Ge2Si3 (C2/m), neutral Ge vacancy (next to 1 Ge and 3 Si), 30-atom cell by HSE03 -> calculated energy of the lowest unoccupied state relative to the highest occupied state 0.000 eV